According to PBEsol, the (100) facet of Ca$_2$Rh$_2$Sb (#15) (thickness t = 19.2 Å) has a mean distance to the nearest neighbour of 2.738 Å, a distance between the film's outermost nuclei of 17.31 Å and a shortest distance between two atoms of 2.542 Å.
According to HSE06, Ba2Ag2S2Se (P-1) has a calculated widest gap near the Fermi level of 1.956 eV and a calculated gap between filled and empty levels of 1.956 eV.